Calculated properties

Calculations on the recoil ejection of GeCl from the surface of 2×1-reconstructed Si0.5Ge0.5(100) with one H on each dimer atom, modified by H-to-Cl replacement at 6.5 per nm² (single trajectory, E_recoil = 7.012 eV, GeCl kicked collectively along the outward normal, 2 Ge–Ge + 1 Ge–Si bonds to the surface, Ge depth 2.05 Å below the top atom, cell area 1.22 nm², 0 K) with r2SCAN molecular dynamics yield a GeCl displacement along the outward normal at t = 171.88 fs of 3.53 angstrom and a GeCl displacement along the outward normal at t = 215.6 fs of 4.01 angstrom.

With HSE06//r2SCAN+rVV10, we obtain for GaN(10-10) whose top Ga and N atoms carry one OH and one H respectively, after adsorbing 4.1 HF per nm² (surface area of 0.99 nm² per cell) (remark: a rebuilt layer, which a real surface needn't reach) a modification-induced vacuum level shift, measured against the potential deep inside the slab of -0.34 eV.

Calculations on an ordered monolayer of the thiol C6HF5S (R-SH → RS* + ½ H2, R = pentafluorophenyl) on bare Ir(111) (2.62 molecules per nm², 1 per cell) with rev-vdW-DF2 (remark: this kind of calculation missed its lab check; such tilts were far too large; a ring has leant over, and binds through its carbons) yield a chain tilt with respect to the substrate normal of 70 deg.

Calculations on gaseous AlH2(NiPr2) (name: (diisopropylamido)dihydridoaluminium) with binary-encounter-Bethe (BEB) theory on Hartree-Fock orbitals with an ωB97M-V threshold (remark: this method missed its lab check) yield a peak electron-impact total ionization cross section (TICS) of 21.6 Å².

Calculations on Sb at an interstitial site in monoclinic zirconia (P2_1/c) (in the lowest-lying minimum on its diffusion path) with HSE06 (remark: a rival form or path lies close; not checked against measurements) yield a relaxation volume for q = -1, EF at the VBM of 20.5 Å³ and a relaxation volume ΔV_rel of the -1 charge state, Fermi energy at the conduction band edge of 21.1 Å³.

Calculations on a Nb-for-Si substitution in 4H-silicon carbide (P6_3mc) (4H polytype, charge 0, spin 1/2, on the quasi-cubic site of Si, about C1 symmetry, nucleus: Si with 4 C at 1.85 to 1.89 Å, 3.16 Å from the atom with the most spin) with r2SCAN on HSE06 geometries (remark: not fully relaxed; the isotropic part lacks core polarization) yield a Fermi-contact hyperfine coupling a for silicon-29 of -54.8 MHz and an axial spin-dipolar term b of the ²⁹Si A-tensor (A∥ = a_iso + 2b) of -2.47 MHz.

Calculations on the reaction Cu(P(CH3)3)Cp(g) + 1/3 (CH3)2NNH2(g) → Cu(s) + CpH(g) + P(CH3)3(g) + 1/3 CH3NCH2(g) + 1/6 N2(g) with RPBE//rev-vdW-DF2 (remark: this method missed its lab check, putting depositions too far uphill) yield a reaction energy (electronic) of -0.30 eV, a Gibbs free energy of reaction at 200 °C and 1 bar partial pressure of each gas of -1.18 eV, a Gibbs free energy of reaction at 300 °C and 1 bar partial pressure of each gas of -1.34 eV and a Gibbs free energy of reaction at 400 °C and 1 bar partial pressure of each gas of -1.49 eV.

With harmonic transition-state theory on rev-vdW-DF2, we obtain for the reaction Ru(chd)(CO)3* → Ru(chd)(CO)2* + CO* on Al/Ru-terminated RuAl(110) (chd: 1,3-cyclohexadiene) (remark: this method missed its lab check on barriers; the barrier may be too low, as DFT didn't follow the whole path) a log10 of the forward rate constant in s⁻¹ at 200 °C of 10.5, a log10 of the forward rate constant in s⁻¹ at 300 °C of 11.0, a log10 of the forward rate constant in s⁻¹ at 400 °C of 11.3, a common logarithm of the rate constant of the back reaction in s⁻¹ per site, at 300 °C and unit coverages of 2.9 and a reactive sticking coefficient at 300 °C (log10) of 0.0.